{"compound": "additional titanium atom in the amorphous Ru₇₂B₂₈ matrix", "system": "relaxed from the largest voids, mean over sites", "method": "RPBE on r2SCAN geometries", "remark": "not checked against measurements; a learned potential made the glass; other atoms move most in some hops", "solution energy at the easiest hop's saddle (against bulk Ti) [eV]": 0.67}
{"compound": "additional gold atom in the amorphous Ti₃₇Al₂₇C₃₆ matrix", "system": "relaxed from the largest voids, mean over sites", "method": "RPBE on r2SCAN geometries", "remark": "the same calculation in r2SCAN missed its lab check; a learned potential made the glass; an estimate, as the glass settled further at some sites; single hops understate the barrier to diffusion", "solution energy at the easiest hop's saddle (against bulk Au) [eV]": 0.58}